Simulation summary

[LAK on r²SCAN+rVV10 geometries] Ti-doped 2H-WSe2 (P63/mmc) with 4.17% of W sites substituted (6.7×10²⁰ cm⁻³), bulk layered crystal, periodic array of neutral dopants, at the undoped r2SCAN+rVV10 lattice, no spin-orbit coupling (remark: not checked against measurements; its carriers are neither clearly free nor bound): conduction-band shift ΔE_c relative to the undoped crystal, aligned at the host cores = 0.055 eV, unfolded spectral weight of the conduction band minimum = 97 %, titanium character of the conduction band edge = 1.0 %, minority-spin CBM minus majority-spin CBM = 0.036 eV
[RPBE//rev-vdW-DF2] elementary step SiI2CH3* → SiICH3* + I* over the silicon-terminated (021) facet of C49-phase TiSi2 (axis convention a < c < b) (remark: not checked against measurements): energy of reaction with all species adsorbed separately = -0.63 eV
[r²SCAN] hexagonal Ti2AlN [P6_3/mmc, hexagonal], MAX-phase structure, in tension along [0001], other stresses relaxed: smallest Christoffel matrix eigenvalue ρv² over all directions at 17.5% tensile strain = 44.6 GPa
[optB88-vdW//rev-vdW-DF2] elementary step Rh(CH2CHCHCH2)* + * → Rh* + CH2CHCHCH2* on Rh(100) (remark: the same calculation in rev-vdW-DF2 missed its lab check): activation energy from the adsorbed reactant = 0.29 eV
[LAK on r²SCAN geometries] a-Ga2O3, O atom (bonded to 3 Ga at 1.90 to 1.98 Å), defect-free, quenched sample 8 (remark: such values missed their lab check; a learned potential made the glass): ¹⁷O QCC (C_Q) = 5.30 MHz
[HSE06 ΔSCF] a-SiO2 on a-InGaZnO4, O atom (bonded to 2 Zn at 1.98 to 2.00 Å and 2 In at 2.19 Å; 2.7 Å from the defect's centre; 6.4 Å into the amorphous InGaZnO4 from the interface) at interstitial O (charge -2; 4.4 Å into the amorphous InGaZnO4 from the interface) in a stack (remark: atoms' shifts narrowly missed their lab check; one small model of the interface; atoms move off their sites; not converged with the cell's size): O 1s chemical shift relative to the same atom in the absence of the defect = -0.53 eV
[RPBE//rev-vdW-DF2] ZrF adsorbed on the ZrAl3(110) surface, D0₂₃ structure, Al-terminated (remark: the same calculation in rev-vdW-DF2 missed its lab check): formation energy relative to Zr(s), HF(g) and H2(g) = -2.11 eV
[r²SCAN-D4/SMD//B3LYP-D4] aqueous-phase reaction between H2O2 and SiF2(OH)(NHSiH3) forming SiH3(NH2) and SiF2(OH)(OOH), undissociated molecules at 1 mol/L in pure water, no explicit solvent (remark: checked against only a few measurements): Gibbs free energy of reaction at 25 °C = -3.3 kJ/mol
[ωB97M-V/C-PCM//B3LYP-D4] Si–N bond rupture upon HF attack on the silicon nitride model compound SiF3-NHSiH3 in aqueous media, 2 further explicit waters, etchant at 1 mol/L, associative path (remark: this method missed its lab check; in ωB97M-V/SMD it lies below a neighboring minimum, so is no barrier from that side): G_rel of the 2nd TS (H transfer, 25 °C, reference: reactants at infinite separation) = 21.2 kJ/mol
[HSE] zircon-type HfSiO4, substitutional Al impurity at the Si site paired with a substitutional La impurity at the Hf site, charge -1, spin 1/2, about C1 symmetry, nucleus: O with 1 Al at 1.69 Å, 1 Hf at 2.02 Å and 1 La at 2.35 Å, 2.47 Å from the atom with the most spin: p contribution to the site's PAW-sphere spin magnetisation = 0.100 electrons
[harmonic transition-state theory on optB88-vdW//rev-vdW-DF2] dissociation of adsorbed RhF6 into adsorbed RhF5 and F on C2H5-precovered Al/Rh-terminated RhAl(110) (4.0 C2H5/nm²), 1.01 nm² cell (remark: the same calculation in rev-vdW-DF2 missed its lab check on clean surfaces' barriers; the layer rearranges into a higher form than its reference, and a lower one may exist; any barrier to entering the layer is left out; may be too fast, as any rise to the separated fragments isn't counted): common logarithm of the reaction probability per surface collision from the gas phase at 300 °C, layer blocking not included = 0.0
[HSE06 on r²SCAN geometries] amorphous In-Ga-Zn oxide (In:Ga:Zn = 2:1:1), O atom (bonded to 1 In and 2 Ga; 3.79 Å from the defect) at interstitial H (charge +1; as a hydroxyl; nearest metals Ga at 2.4 Å, Ga at 2.6 Å, Ga at 2.8 Å, In at 3.1 Å and Zn at 3.1 Å) (remark: such values missed their lab check; a learned potential made the glass): ¹⁷O QCC (C_Q) = 6.24 MHz
[r²SCAN] amorphous In-Zn oxide (In:Zn = 1:3), O atom (of a hydroxyl; neighbours Zn at 1.99 Å (which has 4 O), In at 2.22 Å (4 O), Zn at 2.42 Å (5 O); H at 0.978 Å; 0.98 Å from the defect) at interstitial H (charge -1; as a hydroxyl; nearest metals Zn at 2.5 Å, In at 2.5 Å, Zn at 2.6 Å, In at 2.7 Å and Zn at 2.7 Å) (remark: not checked against measurements; a learned potential made the glass; it may ionize in a larger cell; metals trap two of the electrons, and in HSE06 such forms are almost never as stable as charge +1; without the cell's charged background, about 0.2 eV higher per unit of positive charge; with the core hole its sign may differ): O 1s binding energy shift in the initial-state approximation, relative to the O mean in the pristine film = -0.08 eV, initial-state O 1s core-level binding energy shift relative to the same atom in the defect-free structure = -0.12 eV
[DD-PBE0 on HSE06 geometries] bixbyite In2O3, substitutional N impurity at the O site paired with a substitutional Ti impurity at the In site, charge +1, spin 1/2, on the In site with 6 O at a mean 2.19 Å, about C1 symmetry, nucleus: In with 5 O at 2.14 to 2.22 Å and 1 N at 2.21 Å, 2.21 Å from the atom with the most spin (remark: this charge is never the stable one; the isotropic part lacks core polarization): isotropic hyperfine coupling constant a_iso for ¹¹⁵In = -149 MHz, b(¹¹⁵In) (A∥ = a + 2b) = -1.41 MHz
[ωB97M-V/C-PCM//B3LYP-D4] Ge–Si scission in SiGe by F⁻(aq) with NH4⁺(aq) (cluster model: GeH3-SiH3), 3 further explicit waters, etchant at 1 mol/L, its parts already together, direct path with no adduct (remark: this method missed its lab check; rough, as its top isn't a saddle; ωB97M-V's barriers for Ge and SiGe are far above those from measured etch rates): Gibbs free energy barrier at 25 °C (largest rise from the reactants or any preceding minimum) = 173.5 kJ/mol, log10(k_Eyring/s⁻¹) per bond at 25 °C with 1 mol/L pre-associated etchant = -17.6
[PBEsol ΔSCF on r²SCAN+rVV10 geometries] chlorinated (0001) surface of α-Al2O3 carrying 5.1 terminal (singly bonded) Cl and 5.1 bridging OH per nm², N atom (in C9H24HfN3; bonded to 2 C and Hf) of the adsorbed product of the step O-H* + Hf(NEtMe)4 → O-Hf(NEtMe)3* + HNEtMe, coverage 0.73 per nm² (remark: its lab check passed, but had no case like this; the product may have lower forms): E_B(N 1s) (adsorbate-free surface E_vac = 0, calibrated to one experimental line) = 404.89 eV
[r²SCAN ΔSCF on r²SCAN+rVV10 geometries] hydroxylated (-111) face of monoclinic-phase ZrO2 bearing 4.5 bridging OH groups per square nanometer, C atom (bonded to 3 H and C) of intact adsorbed BuNH2, coverage 0.75 per nm² (remark: its lab check passed, but had no case like this; a bond of the surface opens): E_B(C 1s) (adsorbate-free surface E_vac = 0, calibrated to one experimental line) = 289.47 eV
[LAK on r²SCAN geometries] InAlP2, P-4m2 phase, with 1.56% of P replaced by Se (3.4 × 10^20 cm^-3), ordered alloy, periodic array of neutral dopants, at the undoped r2SCAN lattice, no spin-orbit coupling (remark: not checked against measurements; the sampled k-points may miss some valleys): electron Fermi energy referenced to the conduction band edge = 0.165 eV
[harmonic transition-state theory on optB88-vdW//rev-vdW-DF2] dissociation step Mo(CH2CHCHCH2)3(ad) → Mo(CH2CHCHCH2)2(ad) + CH2CHCHCH2(ad) on Mo(110) precovered with 1.7 × 10¹⁴ CH2CHCHCH2/cm², 1.75 nm² cell (remark: the same calculation in rev-vdW-DF2 missed its lab check on clean surfaces' barriers; the barrier may be far too high, as the path may not begin at the reactant's lowest pose; a lower path, on which other bonds change too, may exist; any barrier to entering the layer is left out; only an estimate, as no saddle converged; may be too fast, as any rise to the separated fragments isn't counted): common logarithm of the reaction probability per surface collision from the gas phase at 300 °C, layer blocking not included = 0.0
[r²SCAN] V_O–Cl complex near the interface of Al2O3 with As-terminated In0.5Ga0.5As(001), 1.0 Å into the amorphous Al2O3 from interface 1, the upper As-terminated (001) face of In0.5Ga0.5As against Al2O3 (remark: one site in one model; one charge is only metastable; the glass itself may hold the carrier; the defect moves or rebonds away from this site; includes a wider rearrangement of the stack; the same calculation in HSE06 missed its lab check): ε(+1/-1) − E_VBM, In0.5Ga0.5As = 0.41 eV, ε(0/-1) − E_VBM, In0.5Ga0.5As = 0.20 eV
[PBEsol ΔSCF on r²SCAN+rVV10 geometries] bare GaN(10-10) surface, Ta atom (bonded to 5 Cl, and to 2 N of the surface) of intact adsorbed TaCl5, coverage 1.01 per nm² (remark: not checked against measurements; partly dissociated, with a bond stretched by over 18%; less sure, as electrons probably drifted into a level that the hole pulls down; less sure for a transition metal in a compound): Ta 4f7/2 chemical shift referenced to the tantalum atom bonded to 5 Cl in the free TaCl5 molecule = -2.39 eV
[r²SCAN] indium gallium oxide (amorphous, 1 In per 5 Ga), O atom (bonded to 3 Ga; 3.37 Å from the defect) at interstitial H (charge -1; as a hydroxyl; nearest metals Ga at 2.5 Å, In at 2.7 Å, Ga at 2.7 Å, Ga at 2.9 Å and Ga at 2.9 Å) (remark: such values missed their lab check; a learned potential made the glass; metals trap two of the electrons, and in HSE06 such forms are almost never as stable as charge +1): ¹⁷O QCC (C_Q) = 6.31 MHz, EFG tensor asymmetry = 0.30
[PBEsol ΔSCF on r²SCAN+rVV10 geometries] bare Ta(110), C atom (in C4H12NSi; bonded to 3 H and Si) of reacted SiMe2(NMe2)2 (split into C4H12NSi (on Ta), C2H5N (on Ta) and H (on Ta)), coverage 0.81 per nm² (remark: not checked against measurements; other products may be lower): work-function-corrected C 1s BE shift (adsorbate-free surface Φ added) relative to C bonded to 3 H and Si in gas-phase Me2Si(NMe2)2 = -0.54 eV
[r²SCAN] zinc-blende ZnSe [F-43m, cubic], missing Zn atom, net spin 0 μB at charge 0 and 1 μB at charge -1, in a metastable form at charge -1 (remark: the spin is unsure; one charge would lose its carrier to a band; from an extrapolated curve; such values missed their lab check): reorganization energy in charge state 0, from the optimized geometry of charge state -1 = 1.27 eV